a fit to the RPA's screening (on r²SCAN's bands) gives Ag4AlTe2I3 (space group I-4m2) a range-separation parameter of 1.17 Å⁻¹.

a fit to the RPA's screening (on r²SCAN's bands) gives zinc tin phosphide (space group Cm) a range-separation parameter of 1.22 Å⁻¹.

a fit to the RPA's screening (on r²SCAN's bands) predicts that BeZn2Si3As6 (space group Pna21) has a range-separation parameter of 1.22 Å⁻¹.

a fit to the RPA's screening (on r²SCAN's bands) gives CaMgS2 (space group R-3m) a range-separation parameter of 1.29 Å⁻¹.